crystal & symmetry & case & theory & remark & result \\
\hline
monoclinic Na$_6$AsPS$_8$ & No. 6 & - & DFT-r2SCAN & doubtful & electron effective mass 2.04 m_e \\
hexagonal La$_2$YScO$_6$ & No. 187 & -2% [0001] uniaxial strain & DFT-PBEsol & - & volume 19.1 Å³/atom \\
FeCo2Ni & I-4m2 & - & DFT (LDA) & - & formation energy 0.00 eV/atom \\
cubic MgScIr$_4$ & No. 216 & - & DFT (LDA) & - & Poisson's ratio (Hill average) 0.331; longitudinal speed of sound in a polycrystal 5.072 km/s; transverse speed of sound in a polycrystal 2.550 km/s; elastic Debye temperature 338.6 K \\
scheelite-type BaMoO$_4$ & - & +3% strain along [100], no Poisson relaxation & DFT-HSE06 & doubtful & electron effective mass 2.09 m_e \\
C6Cl6 & P21/c & - & r2SCANh & - & calculated band gap 4.41 eV \\
tetragonal Au$_3$Cu & No. 139 & - & DFT-r2SCAN & - & density of states within about 0.2 eV of the Fermi level 0.269 states/eV per atom; mean Fermi velocity 11.95 10⁵ m/s \\
rhombohedral Hf$_4$NbC$_3$N$_2$ & No. 166 & - & SevenNet-0 (machine-learned potential) & - & shear modulus (Hill average) 121.9 GPa; Young's modulus (Hill average) 318.5 GPa; elastic constant C11 428.0 GPa; elastic constant C12 187.0 GPa; elastic constant C13 202.4 GPa; elastic constant C33 420.7 GPa \\
orthorhombic NiCuAl$_3$ & No. 44 & - & WC & - & calculated band gap 0.00 eV \\
monoclinic PtNb$_2$S$_6$ & No. 12 & ε$_{biax}$ = +2.4% in the (001) plane & rev-vdW-DF2 & - & density of states within about 0.2 eV of the Fermi level 0.145 states/eV per atom; energy relative to the unstrained cell 7.065 meV/atom; mean in-plane stress, positive in tension 2.555 GPa \\
tetragonal CsKTl$_2$Se$_4$ & No. 97 & I422-type order, 100% pairs of dissimilar atoms & DFT-PBEsol & - & calculated band gap 1.01 eV \\
HfTeSe4 & C2/m & - & PET-MAD-S 1.6+D3(BJ) (machine-learned potential) & - & bulk modulus 27 GPa \\